| Compound | System | Theory | Remark | Result |
|---|---|---|---|---|
| antipolar orthorhombic (Pbca) ZrO2 | clamped to the polar phase's (101) plane at +2% biaxial strain, in its own lowest orientation | r2SCAN+rVV10 | - | effective coordination of Zr atoms 6.8; average bond distance of Zr to its bonded neighbors 2.165 angstrom; effective coordination of O atoms 3.4; average bond distance of O to its bonded neighbors 2.163 angstrom |
| perovskite (BaZrO3)_8 cell with Al occupying 1 and Nb occupying 1 of the Zr positions | lowest arrangement found, stress-free, space group Pm-3m | r2SCAN+rVV10 | not checked against measurements | Zr-site ECoN 6; maximum atomic displacement of Zr relative to its ideal position 0.00 angstrom; average length of the bonds to aluminum 2.007 angstrom; shortest nearest-neighbour bond length at Al sites 2.007 angstrom; Al-site ECoN 6; maximum atomic displacement of Al relative to its ideal position 0.00 angstrom |
| perovskite BaTiO3/BaZrO3 (111) superlattice | 1 and 1 cation planes in turn, stress-free, space group Fm-3m | r2SCAN+rVV10 | not checked against measurements | Zr-site ECoN 6; maximum atomic displacement of Zr relative to its ideal position 0.00 angstrom; average length of the bonds to titanium 1.982 angstrom; shortest nearest-neighbour bond length at Ti sites 1.982 angstrom; Ti-site ECoN 6; maximum atomic displacement of Ti relative to its ideal position 0.00 angstrom |